Computed values

Formula  System  Theory  Remark  Result
the reaction Al(CH3CH(CH2)CH3)Br* → Al(CH3CH(CH2)CH3)* + Br* on Al-terminated D023-ZrAl3(110)  -  rev-vdW-DF2  this method puts whole depositions too far uphill  energy of reaction with all species adsorbed separately -0.01 eV
surface reaction Cu(CF2C(O)CHC(CF3)O)(ad) → Cu(ad) + CF2C(O)CHC(CF3)O(ad) on Al/Cu-terminated η2-CuAl (001) in the b < c < a axis convention  -  optB88-vdW//rev-vdW-DF2  this method puts whole depositions too far uphill  energy of reaction with all species adsorbed separately -0.29 eV
H transfer from N2H4* to hfac* to form Hhfac* and NH2NH* on the Ir(100) surface  Hhfac: hexafluoroacetylacetone (enol), hfac: hexafluoroacetylacetonate  optB88-vdW//rev-vdW-DF2  not checked against measurements  energy of reaction with all species adsorbed separately -0.23 eV
CNH2* → CNH* + H* on Al/Cu-terminated θ-CuAl2(101)  -  rev-vdW-DF2  not checked against measurements  energy of reaction with all species adsorbed separately -0.12 eV
surface reaction SiH2Cl2_ad → SiH2Cl_ad + Cl_ad on Si-terminated WSi2(112) (tetragonal phase) in the presence of 12.9 coadsorbed O per nm²  cell cross-section 1.24 nm^2  optB88-vdW//rev-vdW-DF2  not checked against measurements; the surface itself rearranges; may include a further rebuilding of the surface  energy of reaction with all species adsorbed separately -0.42 eV
a-Si3N4 surface model with 4.3 NH2 sites and 4.3 NH sites per nm²  etch step (*N)2(*NH)Si(OH) + H2O(g) + H2O(g) → (*N)2Si(OH)2···*NH2 + H2O(g) (H2O adding across the Si-N back bond (to *NH), with a second H2O as the proton's relay), reacting Si with initial Si–O 1.64 Å and Si–N 1.71, 1.79 and 1.86 Å, 1.16 nm² supercell  RPBE//r2SCAN+rVV10  not checked against measurements; its edge-sharing tetrahedra may be unusually reactive; one patch of a glass that a learned potential made; one site of one small amorphous model; other bonds change too; the surface is metastable, as it has a lower form  ΔE (separated reactants → separated products) -2.10 eV; E(adsorbed products) − E(separated reactants) -2.31 eV; energy required to desorb the volatile reaction product 0.21 eV
α-cristobalite SiO2(101) with a single-silanol surface concentration of 4.9 × 10¹⁴ cm⁻²  reaction O-InMe2* + H → O-InMe* + CH4 (ligand's removal by a hydrogen atom; following O-H* + InMe3 → O-InMe2* + CH4; the grafted In is bonded to one O and one OH of the surface), slab area 1.63 nm² per cell  HSE06-D3(BJ)//r2SCAN+rVV10 with a CCSD(T) cluster correction  not checked against measurements  ΔE_rxn (separated reactants → separated products) -1.77 eV; ΔE_rxn from separated reactants to products still adsorbed on the surface -1.94 eV; energy change on desorption of the product molecule (adsorbed → gas) 0.17 eV
(110) surface of CuCl  ligand transfer Cl* + BBr3 → Br* + BClBr2, which hands Br to a top Cu atom (originally bonded to 3 Cl), 1.60 nm^2 surface supercell  RPBE//r2SCAN+rVV10  not checked against measurements; the ligand ends on another atom; the whole slab distorted, so it may not be the real surface  ΔE_rxn (separated reactants → separated products) -0.07 eV
reaction Ta(Cp)* → Ta* + (Cp)* on Si-terminated TaSi2(10-12) precovered with 15.7 Si per nm²  cell cross-section 1.53 nm^2  r2SCAN+rVV10//rev-vdW-DF2  this method puts whole depositions too far uphill; the surface itself rearranges; the layer rearranges into a lower form than its reference; an adsorbed state may be short-lived; the layer has a lower arrangement that the search missed; the layer is metastable  energy of reaction with all species adsorbed separately 1.15 eV
dissociation of adsorbed Al(CH3)Cl2 into adsorbed Al(CH3)Cl and Cl on Rh(100)  -  optB88-vdW//rev-vdW-DF2  this method puts whole depositions too far uphill  energy of reaction with all species adsorbed separately -0.32 eV
the reaction MoOBr4* → MoOBr3* + Br* on Si-terminated Mo5Si3(110)  -  optB88-vdW//rev-vdW-DF2  this method puts whole depositions too far uphill  energy of reaction with all species adsorbed separately -1.25 eV
a-SiO_x with x = 1.75 (simulation cell: Si40O70)  reaction Si-O + HBr → Si-Br + H-O of one molecule with one Si-O bond, for a single 1.65 Å bond selected for its low transition-state energy, attacked Si coordinated by 3 O and 1 Si, leaving O by 2 Si, Si–O–Si angle 135°  PBE0-D3(BJ) on r2SCAN+rVV10 geometries  the same calculation in r2SCAN+rVV10 missed its lab check on reaction energies; the glass is a bond-switching model  reaction energy relative to the gas-phase molecule and the pristine glass (negative = exothermic) -0.23 eV
dissociation of adsorbed Al(CH3)Cl into adsorbed Al(CH3) and Cl on Ni(111)  -  optB88-vdW//rev-vdW-DF2  this method puts whole depositions too far uphill  energy of reaction with all species adsorbed separately -0.15 eV
reaction Pt(CH3)(cod)* → Pt(cod)* + CH3* on Pt(111)  cod: 1,5-cyclooctadiene  r2SCAN+rVV10//rev-vdW-DF2  this method puts whole depositions too far uphill  energy of reaction with all species adsorbed separately -0.84 eV
clean (001) surface of silicon with 2×1 periodicity  reaction H2S(g) → SH* + H* (dissociative adsorption) at facing atoms of two dimer rows (bare Si and bare Si), periodic surface cell, 2.36 nm²  rev-vdW-DF2//r2SCAN+rVV10  not checked against measurements; a state with two lone dangling bonds may have a lower, spin-polarized form  reaction energy from separated reactants to product -2.03 eV
OH-terminated α-Al2O3(0001) with a bridging-OH coverage of 15.3 per nm²  reaction O-H* + O-SiH(NMe2)2* → (O)2SiH(NMe2)* + HNMe2 (later ligand exchange; following O-H* + SiH(NMe2)3 → O-SiH(NMe2)2* + HNMe2; the grafted Si is bonded to one O of the surface), periodic surface cell, 1.37 nm²  ωB97M-V//r2SCAN+rVV10  not checked against measurements; other bonds change too  reaction energy with products at infinite separation 0.65 eV